Simulation summary

According to ωB97M(2)//PBE0-D3(BJ), the gas-phase reaction TiCp2Cl2 + H2 → TiCpHCl2 + CpH (remark: not checked against measurements) has an enthalpy of activation at 298 K (one step, relative to separated reactants) of 202.8 kJ mol⁻¹.
According to ωB97M-V//ωB97X-D3(BJ), the vapor-phase reaction of the amidinate Ir(Me-amd)(CO)2 with NH3 yielding IrH(Me-amd)(NH2)(CO)2 (Me-amd: N,N'-dimethylacetamidinate) (remark: this method missed its lab check on activation energies) has an activation enthalpy at 298 K relative to the separated reactants on the singlet surface of 147.6 kJ mol⁻¹.